Computed values

Sr<sub>2</sub>Ir<sub>3</sub>Ge [No. 166]
functional: r2SCAN meta-GGA
NN Ir–Ge separation: 2.64 Å
NN Sr–Ir separation: 3.08 Å

AcAsO [No. 63]
functional: r2SCAN meta-GGA
d<sub>NN</sub>(As–As): 2.46 Å
NN Ac–O separation: 2.47 Å

Sc<sub>2</sub>OsTl [No. 123]
functional: r2SCAN meta-GGA
NN Sc–Os separation: 2.78 Å
NN Sc–Tl separation: 3.15 Å

AgBi<sub>2</sub>S<sub>4</sub> [No. 227]
functional: r²SCAN+rVV10
NN Ag–S separation: 2.48 Å
NN Bi–S separation: 2.79 Å

Sc<sub>3</sub>PtIn<sub>3</sub>Ge<sub>2</sub> [No. 189]
functional: r2SCAN meta-GGA
NN In–Ge separation: 2.70 Å
NN Pt–In separation: 2.73 Å
NN Sc–Pt separation: 2.88 Å

PdPt<sub>2</sub>Sn<sub>6</sub> [No. 164]
functional: r2SCAN meta-GGA
NN Pt–Sn separation: 2.78 Å
NN Pd–Sn separation: 2.79 Å

CrMn<sub>2</sub>Co [No. 225]
functional: r2SCAN meta-GGA
NN Cr–Mn separation: 2.55 Å
NN Mn–Co separation: 2.55 Å

La<sub>2</sub>NiZnGe<sub>4</sub> [No. 38]
functional: r2SCAN meta-GGA
NN Ni–Ge separation: 2.38 Å
NN Zn–Ge separation: 2.42 Å
NN La–Ge separation: 3.22 Å
NN La–Zn separation: 3.28 Å

orthoferrite TbFeO<sub>3</sub>
functional: r²SCAN+U
NN Fe–O separation: 2.01 Å
NN Tb–O separation: 2.25 Å

CsLiTiCl6 [P312]
functional: r²SCAN+rVV10
NN Ti–Cl separation: 2.35 Å
NN Li–Cl separation: 2.52 Å
NN Cs–Cl separation: 3.42 Å

Fe<sub>2</sub>ZrAl [No. 51]
functional: r2SCAN meta-GGA
d<sub>NN</sub>(Fe–Fe): 2.40 Å
NN Fe–Al separation: 2.53 Å
NN Fe–Zr separation: 2.71 Å

Tl<sub>4</sub>OTe [No. 11]
functional: r²SCAN+rVV10
NN Tl–O separation: 2.28 Å
NN Tl–Te separation: 3.14 Å

FeNi<sub>14</sub>Sb [No. 123]
functional: r2SCAN meta-GGA
d<sub>NN</sub>(Ni–Ni): 2.43 Å
NN Fe–Ni separation: 2.52 Å
NN Ni–Sb separation: 2.52 Å

Y<sub>2</sub>IrTe [No. 166]
functional: r²SCAN+rVV10
NN Y–Ir separation: 2.80 Å
NN Y–Te separation: 3.16 Å

NaTbSiS4 [P21/m]
functional: r2SCAN meta-GGA
NN Si–S separation: 2.09 Å
NN Tb–S separation: 2.74 Å
NN Na–S separation: 2.88 Å

CaLa3Zn3 [Cmmm]
functional: r2SCAN meta-GGA
d<sub>NN</sub>(Zn–Zn): 2.76 Å
NN La–Zn separation: 3.03 Å
NN Ca–Zn separation: 3.22 Å

NbZn<sub>16</sub> [No. 63]
functional: r2SCAN meta-GGA
d<sub>NN</sub>(Zn–Zn): 2.47 Å
NN Nb–Zn separation: 2.75 Å

RbLiPuO3 [P21/m]
functional: r2SCAN meta-GGA
NN Li–O separation: 1.90 Å
NN Pu–O separation: 2.12 Å
NN Rb–O separation: 2.98 Å

Zn<sub>2</sub>Mn<sub>2</sub>Nb<sub>2</sub>O<sub>9</sub> [No. 165]
functional: r²SCAN+U
NN Nb–O separation: 1.88 Å
NN Zn–O separation: 1.99 Å
NN Mn–O separation: 2.14 Å

Ba3DyPu2O9 [P-3m1]
functional: r2SCAN meta-GGA
NN Pu–O separation: 2.13 Å
NN Dy–O separation: 2.23 Å
NN Ba–O separation: 3.03 Å

Li2BaBr4 [I-42d]
functional: r²SCAN+rVV10
NN Li–Br separation: 2.52 Å
NN Ba–Br separation: 3.20 Å

AgSn5Te6 [C2/m]
functional: r²SCAN+rVV10
NN Ag–Te separation: 3.02 Å
NN Sn–Te separation: 3.09 Å

BaMnCoP<sub>2</sub> [No. 119]
functional: r2SCAN meta-GGA
NN Co–P separation: 2.31 Å
NN Mn–P separation: 2.31 Å
NN Ba–P separation: 3.36 Å

Tl<sub>2</sub>Cu<sub>3</sub>Br<sub>8</sub> [No. 12]
functional: r²SCAN+U+rVV10
NN Cu–Br separation: 2.43 Å
NN Tl–Br separation: 2.76 Å

RbSnF5 [C2/c]
functional: r2SCAN meta-GGA
NN Sn–F separation: 1.93 Å
NN Rb–F separation: 2.74 Å

Ba<sub>2</sub>ZnNpO<sub>6</sub> [No. 225]
functional: r²SCAN+U
NN Np–O separation: 2.06 Å
NN Zn–O separation: 2.12 Å
NN Ba–O separation: 2.96 Å

ThZr<sub>2</sub>F<sub>12</sub> [No. 12]
functional: r2SCAN meta-GGA
NN Zr–F separation: 2.02 Å
NN Th–F separation: 2.34 Å

Hf2Ti4In3N3 [C2/c]
functional: r2SCAN meta-GGA
NN Ti–N separation: 2.11 Å
NN Hf–N separation: 2.20 Å
NN Hf–In separation: 3.01 Å

La<sub>4</sub>Ni<sub>3</sub>Sb<sub>8</sub> [No. 121]
functional: r²SCAN+rVV10
NN Ni–Sb separation: 2.50 Å
d<sub>NN</sub>(Sb–Sb): 3.11 Å
NN La–Ni separation: 3.24 Å

SrY<sub>4</sub>Zn<sub>5</sub> [No. 123]
functional: r2SCAN meta-GGA
NN Y–Zn separation: 3.02 Å
NN Sr–Zn separation: 3.37 Å

Ca<sub>4</sub>MnNb<sub>3</sub>N<sub>8</sub> [No. 166]
functional: r2SCAN meta-GGA
NN Nb–N separation: 2.15 Å
NN Mn–N separation: 2.23 Å
NN Ca–N separation: 2.39 Å

LaMnGe<sub>2</sub> [No. 63]
functional: r2SCAN meta-GGA
d<sub>NN</sub>(Ge–Ge): 2.50 Å
NN Mn–Ge separation: 2.54 Å
NN La–Ge separation: 3.25 Å